When C₄H₁₀O₃S (space group P2₁/c, #14) is calculated with r2SCAN+rVV10, the calculated band gap is 4.89 eV. We ran r2SCAN+rVV10 on C₁₈H₁₄ClN₃ (space group P1̄, #2) and found that its cell volume per atom is 10.2 Å^3/atom.